Ba4LiSb3O12 (100) (space group Im-3m, #229) was studied in band alignment in G0W0 (on r²SCAN's bands), where its IP (G0W0) equals 5.58 eV, its E_vac − E_CBM (G_0W_0) equals 1.53 eV, its conduction-band margin for H₂ generation at pH 7 from one-shot GW equals 2.50 eV, its E(O2/H2O) − E_VBM (G0W0, pH 7) equals 0.32 eV and its limiting overpotential available for splitting neutral water at the most stable facet from one-shot GW equals 0.32 eV.

The (100) surface of MgIn2Te4 (space group I-4) was studied in band alignment in G0W0 (on r²SCAN's bands) (remark: about 0.7 eV less on a face of like energy), where its IP (G0W0) equals 6.95 eV and its EA (G0W0, most stable surface) equals 4.59 eV.

ordered Ga0.75Al0.25N (001) (space group Pm, #6) was studied in band alignment in G0W0 (on r²SCAN's bands), where its IP (G0W0) equals 7.19 eV and its EA (G0W0, most stable surface) equals 3.07 eV.

Within band alignment in G0W0 (on r²SCAN's bands), Ga2MgGeN4 (210) (space group Pmn21, #31) is found to have an IP (G0W0) of 7.04 eV and an E_vac − E_CBM (G_0W_0) of 3.03 eV.

The (111) surface of Cs2SiF6 (space group Fm-3m) was studied in band alignment in G0W0 (on r²SCAN's bands), where its IP (G0W0) equals 10.97 eV and its EA (G0W0, most stable surface) equals -1.19 eV.

Within band alignment in G0W0 (on r²SCAN's bands), GaScO3 (11-20) (space group P63cm, #185) is found to have an IP (G0W0) of 8.03 eV and an EA (G0W0, most stable surface) of 2.46 eV.

Within band alignment in G0W0 (on r²SCAN's bands), the (001) surface of BaPbO2 (space group C2/c) is found to have an IP (G0W0) of 4.11 eV, an E_vac − E_CBM (G_0W_0) of 1.22 eV, a G0W0 valence band offset E_v(Si) − E_v(material) for the most stable surface of -1.82 eV, a minimum band offset relative to Si (G0W0) of -1.82 eV and a CBO vs Si (G0W0, most stable face) of 3.39 eV.

The (0001) surface of K2Mg(CO3)2 (space group R-3m) (atoms: as cut) was studied in band alignment in G0W0 (on r²SCAN's bands), where its IP (G0W0) equals 5.58 eV and its E_vac − E_CBM (G_0W_0) equals -2.71 eV.